First-principles data

* potassium sodium strontium chloride (KNaSr2Cl6) in R3, No. 146: DFT (r2SCAN) (remark: doubtful) hole eff. mass (directional harmonic avg.) 1.758 m0
* titanium vanadium nitride (TiVN2) in C2/m, No. 12, uniaxial [001] strain of -0.75%: WC volume 9.0 Å^3/atom
* lead cadmium sulfide (Pb3CdS4) in Pmn21, No. 31: PET-MAD-S 1.6 (machine-learned potential) (remark: without LO-TO splitting) highest phonon wavenumber at q = 0 (without LO–TO splitting) 256 cm-1
* Ir7Al in I4/mmm: SevenNet-l3i5 (machine-learned potential) volume 14.4 Å^3/atom
* Cu3ZnAl2 intermetallic in Imma, No. 74: AM05 DOS within ~0.4 eV of EF 0.189 states/eV per atom
* Ge1 Hf1 Mg2 O6 in R3, No. 146, R3 site ordering, fraction of unlike pairs = 46%: DFT (PBEsol) volume 10.5 Å^3/atom
* Nb5Ir4Pd in P4/mmm, +2% uniaxial strain along [001]: WC DOS within ~0.2 eV of EF 0.861 states/eV per atom
* As1 In3 P2 in I-4m2, No. 119: rSCAN me* 0.05 m0
* MgY2SiN4 in I-42m: DFT (PBEsol) B0 123 GPa
* Ti3VN4 in Cmmm: PET-OMAD-S (machine-learned potential) formation enthalpy -1.76 eV/atom
* cadmium mercury zinc sulfide (Cd2HgZnS4) in Pm, No. 6, Pm site ordering, fraction of unlike pairs = 46%: Stillinger-Weber (force field) relative energy vs. the Pm ordering with 62% heteroatomic pairs -1.146 meV/atom
* RhPdO2 delafossite, uniaxial [0001] strain of -2.4%: SOGGA DOS within ~0.2 eV of EF 0.158 states/eV per atom, ⟨vF⟩ 5.546 10⁵ m/s, strain energy 6.092 meV/atom, uniaxial stress (tension positive) -6.860 GPa